Simulation summary

[AM05] matlockite (PbFCl) (remark: doubtful): direction-averaged hole mass mh (harmonic mean) = 0.920 mₑ
[GFN1-xTB (tight binding)] Al₃P₂As in P3m1: average volume per atom = 21.5 Å³ per atom
[PBEsol] AuAg₃In₂ in P6̄m2, +3.6% equibiaxial strain in (0001): average volume per atom = 19.5 Å³ per atom
[r2SCAN] Sc₄Al₃N₇ in R3̄m, ordering with R3̄m symmetry, 29% of pairs unlike: cell length a = 3.058 Å, lattice parameter c = 52.30 Å, theoretical density = 4.221 g/cm3, mean nearest-neighbour distance = 2.143 Å
[r2SCAN] OsRh3B8 in Amm2, -1.6% biaxial strain in the (001) plane: N(E) within ~0.4 eV of EF = 0.394 states/eV per atom
[PBE0@PBE] Sb2S3 in C2/m, +3% biaxial strain in the (001) plane: computed band gap Eg = 1.71 eV [expt.: unstrained Sb2S3 (orthorhombic): band gap = 1.7 eV (0 K, approximate)]
[PBE+D3(BJ)] InGaS2 in P63mc, on the lattice of InGaSe2: lowest q = 0 optical phonon frequency ν_opt (minus sign if imaginary) = 14.73 cm-1
[PBEsol+D3(BJ)] CaB₂I₈ in P3̄m1: electron effective mass = 0.39 mₑ